B4 F3 H1 O5 in P1
functional: DFT (r2SCAN)
calculated band-gap energy: 8.35 eV

Be3 N4 Ti2 in P-6m2
functional: r²SCAN+rVV10
E_f: -1.48 eV per atom

F6 H1 Rb1 Si1 in P1
functional: hybrid DFT (HSE06)
calculated minimum direct band gap: 9.43 eV

CaPdSi in Pnma
functional: DFT-PBE
E_f: -0.74 eV per atom

I6 Mg1 Pt1 in R-3
functional: optB86b-vdW
average volume per atom: 33.3 Å3/atom

I2 Sn2 Te1 in R-3m
functional: r²SCAN+rVV10
calculated E_P at the smallest direct gap: 0.48 eV

Ir3InPbS2 in R-3m
functional: DFT-PBE
average volume per atom: 19.1 Å3/atom

I1 O1 Y1 in P4/nmm
functional: DFT (r2SCAN)
electron DOS mass: 5.75 mₑ
effective electron mass m_n* in the direction of lowest mass: 1.11 mₑ
effective electron mass m_n* in the direction of largest mass: 2.32 mₑ
energy separation to the next conduction band at the CBM: 0.01 eV
DOS effective mass m_d* for holes: 3.60 mₑ
effective hole mass m_h* along the direction of smallest mass: 0.52 mₑ